AlScN2 (P6_3mc); r2SCAN; formation energy -1.7 eV per atom
BiO2 (F-43m); r2SCAN; formation energy -1.0 eV per atom